Computed values

crystal; system; method; remark; result
free-standing (100) slab of antipolar orthorhombic (Pbca) ZrO₂ with 6 cation layers; hkl in the 10.1 × 5.3 × 5.1 Å cell setting, 1 NH₃/27 Å² adsorbed on each face; one-shot HSE06 on r²SCAN+rVV10 orbitals and geometries; "this method missed its lab check; sensitive to the arrangement of H; the k-mesh can miss a band edge"; bulk-referenced ionization potential (average of the two surfaces) 6.53 eV
t-HfO₂ (001) slab in vacuum (P42/nmc, 6 cation layers); hkl in the 3.6 × 3.6 × 5.2 Å cell setting, 2 HCl/25 Å² adsorbed on each face; one-shot HSE06 on r²SCAN+rVV10 orbitals and geometries; "not checked against measurements; sensitive to the arrangement of H; the k-mesh can miss a band edge"; "VBM depth below the mean vacuum level of the two faces 8.73 eV; electron affinity referenced to the mean vacuum level of the two surfaces 3.37 eV; calculated electronic band gap (counting any surface states) 5.4 eV"
vacuum-separated Hf₀.₅Zr₀.₅O₂ (110) slab containing 8 cation layers and constructed from the monoclinic structure (space group P21/c); Hf and Zr planes interleaved one by one, -3% applied biaxial strain, both faces bare; one-shot HSE06 on r²SCAN+rVV10 orbitals and geometries; "this method missed its lab check; the k-mesh can miss a band edge"; "bulk-referenced IP of the surface with the higher vacuum energy 7.13 eV; IP (bulk VBM, lower-vacuum-level side) 7.06 eV"